DFT results

TlCuThSe3 (thallium copper thorium selenide) (space group Cmcm), small electron polaron by r2SCAN+rVV10 → energy gain upon self-trapping 0.03 eV, level position below the CBM 0.33 eV, lattice deformation energy 0.30 eV
HgBeSe2 (mercury beryllium selenide) (space group I-42d), self-trapped hole (STH) by r²SCAN (remark: no self-trapped carrier was found) → energy gain upon self-trapping 0.00 eV
TiO2-II, self-trapped hole (STH) by r²SCAN → energy gain upon self-trapping 0.31 eV, trap level above the valence band edge 1.20 eV, lattice deformation energy 0.89 eV, hopping energy barrier E_hop 0.15 eV
CdMgTeSe (space group R3m), self-trapped hole (STH) by r2SCAN+rVV10 (remark: no self-trapped carrier was found) → energy gain upon self-trapping 0.00 eV
Cd3ZnSe4 (cadmium zinc selenide) (space group P-43m), small electron polaron by r2SCAN+rVV10 (remark: no self-trapped carrier was found) → energy gain upon self-trapping 0.00 eV
chalcopyrite ZnGeP2, small electron polaron by r²SCAN (remark: no self-trapped carrier was found) → energy gain upon self-trapping 0.00 eV
Ho3LiGe2O8F2 (space group C2/c), self-trapped hole (STH) by r²SCAN → energy gain upon self-trapping 0.96 eV, trap level above the valence band edge 2.78 eV, lattice deformation energy 1.82 eV
ZnPdF6 (zinc palladium fluoride) (space group R-3), self-trapped hole (STH) by r²SCAN → energy gain upon self-trapping 0.36 eV, trap level above the valence band edge 0.97 eV, lattice deformation energy 0.61 eV, hopping energy barrier E_hop 0.16 eV
NbO5As (space group P4/n), self-trapped hole (STH) by r²SCAN → energy gain upon self-trapping 0.60 eV, trap level above the valence band edge 1.82 eV, lattice deformation energy 1.22 eV, hopping energy barrier E_hop 0.29 eV
RhTe6I3 (space group R-3c), self-trapped hole by r2SCAN+rVV10 (remark: no self-trapped carrier was found) → energy gain upon self-trapping 0.00 eV
BiGa2S4 (bismuth gallium sulfide) (space group P4/nnc), self-trapped hole (STH) by r²SCAN → energy gain upon self-trapping 0.29 eV, trap level above the valence band edge 0.89 eV, lattice deformation energy 0.60 eV
Ba2In2O5 (barium indium oxide) (space group Ima2), self-trapped hole (STH) by r²SCAN (remark: no self-trapped carrier was found) → energy gain upon self-trapping 0.00 eV